Calculated properties

HSE06 hybrid DFT run on TaMo2W3 [P4/mmm] (remark: without LO-TO splitting) finished: highest phonon wavenumber at q = 0 (without LO–TO splitting) = 285 1/cm